{"formula": "tetragonal YTiGe", "sg": "P4/nmm", "xc": "MS0", "DOS near EF (about ±0.2 eV) [states/eV per atom]": 0.933}
{"formula": "MgPtPdGe", "sg": "Pmmm", "xc": "mBEEF", "DOS near EF (about ±0.2 eV) [states/eV per atom]": 0.432, "average vF [10⁵ m/s]": 6.486}
{"formula": "Ni3In2Se2 shandite", "case": "at 4 GPa", "xc": "DFT (r2SCAN)", "DOS near EF (about ±0.2 eV) [states/eV per atom]": 0.490}
{"formula": "orthorhombic HfTiCSi", "sg": "Pmn21", "xc": "HSE12s", "DOS near EF (about ±0.2 eV) [states/eV per atom]": 0.288}